Within a dielectric-dependent hybrid + SOC, PbTiO$_3$/NaTa$_{0.25}$Sb$_{0.75}$O$_3$, (001) orientation, at the in-plane lattice constant of NaNbO$_3$ (remark: this method failed a lab check: barrier for electrons) is found to have a CBO (second layer − the first layer) of 0.150 eV.

MgBr$_2$(0001) grown on Sr$_2$NI(0001) was studied in r2SCAN+rVV10, where its work of interfacial separation equals 0.123 J/m^2, its shortest interatomic distance across the interface equals 3.97 Å and its interface dipole potential equals 0.0638 eV.